Calculated properties

- Ag3InF7 in Cm: r2SCAN formation energy per atom -1.79 eV atom⁻¹
- Zr2S in Pnnm: r2SCAN formation energy per atom -1.25 eV atom⁻¹